We ran DFT-PBEsol on the band of the O-H stretch of weakly hydrogen-bonded OH bonded to Si (the higher in wavenumber of 2 such; 4 modes per cell) at the reacting site after the step O-MoOCl3* + H2O → O-MoOCl2(OH)* + HCl (earlier: MoOCl4 binds at O-H and loses Cl as HCl) on α-cristobalite SiO2(101) surface with 4.9 single silanol groups per nm² (1.6 nm² cell) (remark: the product may have lower forms) and found that its ⟨d⟩ of the stretching bonds is 0.982 angstrom.
We ran rev-vdW-DF2 on the band of the Ru-C stretch of CH bonded to two C and Ru (one mode per cell) at the reacting site after the step RuCp2 → C10H9Ru* + H* (RuCp2 dissociates at a C-H bond of a ring) on Ru(0001) with no preadsorbed species (1.0 nm² cell) (remark: the product may have lower forms) and found that its ⟨d⟩ of the stretching bonds is 2.194 angstrom.
We ran DFT-PBEsol on the band of the Si-N stretch of NH2 bonded to Si (mixed with the rock of NH2 bonded to Si; one mode per cell) at the reacting site after the step N-MoCl4* + NH3 → N-MoCl3(NH2)* + HCl (earlier: MoCl5 binds at N-H and loses Cl as HCl; one surface proton had also moved) on β-Si3N4(0001) with 6.0 NH2/nm² and 6.0 NH/nm² (1.5 nm² cell) (remark: the product may have lower forms) and found that its ⟨d⟩ of the stretching bonds is 1.707 angstrom.
We ran r2SCAN+rVV10 on the band of the O-C stretch of CH3 bonded to O (one mode per cell) at the reacting site before the step OMe* → O* + CH3* (earlier: OMe is adsorbed alone) on bare Mo(110) (1.1 nm² cell) and found that its ⟨d⟩ of the stretching bonds is 1.438 angstrom and its interatomic force constant along the bond axis, from the Cartesian Hessian is 17.3 eV/Å².